DFT results

monoclinic Mg2VN3 (No. 15), at the lattice parameters of Mg2TaN3 | r²SCAN | mean nearest-neighbour distance 1.952 angstrom | average distance from the V site to its 5 nearest neighbors 1.976 angstrom
LiAlSe2 (P-3m1), on the lattice of LiAlS2 | r²SCAN | mean nearest-neighbour distance 2.492 angstrom | average distance from the Se site to its 6 nearest neighbors 2.511 angstrom
Cu2CrS4 (P-42m), +2% biaxial strain in the (001) plane, other dimensions held | r²SCAN+rVV10 | mean nearest-neighbour distance 2.167 angstrom | minimum distance from Cr to its nearest neighbors 2.127 angstrom | d_max from Cr to its first coordination shell 2.127 angstrom
monoclinic Se2S (No. 5), biaxially strained by +1% in the (010) plane, cell otherwise fixed | HSE06+D3 | mean nearest-neighbour distance 2.203 angstrom | minimum distance from Se to its nearest neighbors 2.203 angstrom | d_max from Se to its first coordination shell 2.353 angstrom
tetragonal BaS3 (No. 113), at the lattice parameters of BaSe3 | GGA-PBEsol | mean nearest-neighbour distance 2.400 angstrom | d_avg (S site to first-shell neighbours) 2.099 angstrom
trigonal WSSe (No. 164), biaxially strained by -2.4% in the (0001) plane, cell otherwise fixed | r²SCAN+D3(BJ) | mean nearest-neighbour distance 2.433 angstrom | minimum distance from W to its nearest neighbors 2.395 angstrom | d_max from W to its first coordination shell 2.510 angstrom
CsClF6 (R-3), +1.6% biaxial strain in the (0001) plane, other dimensions held | r²SCAN | mean nearest-neighbour distance 1.971 angstrom | minimum distance from Cl to its nearest neighbors 1.798 angstrom | d_max from Cl to its first coordination shell 1.798 angstrom
tetragonal WCuNi2 (No. 119), at the lattice parameters of WPtNi2 | r²SCAN | mean nearest-neighbour distance 2.583 angstrom | average distance from the Cu site to its 12 nearest neighbors 2.631 angstrom
orthorhombic CdZn3S4 (No. 38), at the lattice parameters of MgZn3S4 | r²SCAN | mean nearest-neighbour distance 2.335 angstrom | average distance from the Cd site to its 4 nearest neighbors 2.469 angstrom
tetragonal NbAuAl2 (No. 123), at the lattice parameters of NbRhAl2 | r²SCAN | mean nearest-neighbour distance 2.672 angstrom | average distance from the Au site to its 8 nearest neighbors 2.643 angstrom
orthorhombic RuSi (No. 63), at the lattice parameters of PtSi | r²SCAN | mean nearest-neighbour distance 2.349 angstrom | average distance from the Ru site to its 5 nearest neighbors 2.483 angstrom
tetragonal GaAl2P2Sb (No. 119), biaxially strained by +3% in the (001) plane, cell otherwise fixed | r²SCAN | mean nearest-neighbour distance 2.487 angstrom | minimum distance from P to its nearest neighbors 2.452 angstrom | d_max from P to its first coordination shell 2.462 angstrom